{"formula": "K₂MgGeO₄", "sg": "I4̄, #82", "xc": "r2SCAN+D3(BJ)-ATM", "energy of formation [eV/atom]": -2.24}
{"formula": "VAu₄", "sg": "C2/m, #12", "xc": "DFT-r2SCAN", "volume [Å³/atom]": 17.0}
{"formula": "Zr₂NbC₂N", "sg": "I4/mmm, #139", "xc": "HISS", "volume [Å³/atom]": 11.9}
{"formula": "Sc3GaAl3Ge2", "sg": "P-62m", "xc": "AM05", "energy of formation [eV/atom]": -0.59}
{"formula": "LiAgPb2Br6", "sg": "R3", "xc": "SCAN", "remark": "doubtful", "hole mass (harmonic mean over directions) [m_e]": 2.760}
{"formula": "NaInS₂", "sg": "C2, #5", "xc": "PBEsol on HSE06 bands with spin–orbit coupling", "electron mobility at 300 K (mean over directions) [cm²/(V s)]": 122.2}
{"formula": "V2MoS5Te", "sg": "P3m1", "xc": "HISS", "net moment [μB/atom]": 0.24}
{"formula": "SrZn₅", "sg": "P6/mmm, #191", "xc": "vdW-DF2", "remark": "without LO-TO splitting", "top optical phonon [cm-1]": 168}
{"formula": "Zr₇NbPd₂", "sg": "Amm2, #38", "xc": "WC", "density of states within about 0.4 eV of the Fermi level [states/eV per atom]": 1.140}
{"formula": "Na₃H₂At", "sg": "I4/mmm, #139", "case": "under biaxial strain of +2% in the (001) plane", "xc": "rev-vdW-DF2", "volume [Å³/atom]": 22.3}
{"formula": "BaSrIn2N2", "sg": "Imma", "xc": "SCAN+rVV10", "volume [Å³/atom]": 22.0}
{"formula": "Ca₂ZrTiO₆", "sg": "C2/m, #12", "xc": "r2SCAN0", "calculated smallest direct gap [eV]": 5.535}